Simulation summary

rhombohedral Mg2AsBr (R-3m), (10-10) plane strained biaxially by +1% by DFT (PBE) → c 19.94 Å, mass density 3.588 g cm⁻³, mean distance to the closest neighbouring atom 2.725 Å, minimum first-shell distance around As 2.644 Å, longest As–X distance (X = first-shell neighbor) 2.651 Å, ε⊥ (normal to the (10-10) plane) -1.053 %
tetragonal Pt6AgZn (P4/mmm), uniaxial strain ∥ [100]: +1% by DFT (PBEsol) → c 7.778 Å, mass density 18.67 g cm⁻³, mean distance to the closest neighbouring atom 2.726 Å, minimum first-shell distance around Pt 2.708 Å, longest Pt–X distance (X = first-shell neighbor) 2.814 Å, mean ε_trans -0.397 %
rhombohedral ordered NiGe0.25Si0.75 (R3), uniaxial strain ∥ [1-100]: +1.2% by DFT-LDA → c 7.809 Å, mass density 7.176 g cm⁻³, mean distance to the closest neighbouring atom 2.347 Å, minimum first-shell distance around Si 2.327 Å, longest Si–X distance (X = first-shell neighbor) 2.815 Å, mean ε_trans -0.445 %
tetragonal HfTiAg (I4mm), (100) plane strained biaxially by -1% by DFT (PBEsol) → c 11.47 Å, mass density 10.28 g cm⁻³, mean distance to the closest neighbouring atom 2.833 Å, minimum first-shell distance around Ag 2.806 Å, longest Ag–X distance (X = first-shell neighbor) 3.099 Å, ε⊥ (normal to the (100) plane) 0.949 %